We ran r2SCAN meta-GGA on Zr substituting for Hf neighboring Si substituting for Hf in monoclinic HfO2 in P21/c, monoclinic (charge 0, C1 symmetry, atom: the defect's Si, with 4 O as neighbours) (remark: the structure may be metastable in r2SCAN) and found that its Einstein wavenumber ν̃_E in the stiffest direction with the remaining atoms held fixed is 623 1/cm, its Einstein wavenumber along the intermediate principal axis (all other atoms fixed) is 599 1/cm and its Einstein wavenumber along the softest principal axis (all other atoms fixed) is 499 1/cm. We ran r2SCAN meta-GGA on Mg substituting for Si neighboring C substituting for O in quartz (SiO2) in P3221, trigonal (charge +1, C1 symmetry, atom: the defect's C, with 2 O and 1 Si as neighbours) and found that its Einstein wavenumber ν̃_E in the stiffest direction with the remaining atoms held fixed is 1007 1/cm, its Einstein wavenumber along the intermediate principal axis (all other atoms fixed) is 742 1/cm and its Einstein wavenumber along the softest principal axis (all other atoms fixed) is 401 1/cm.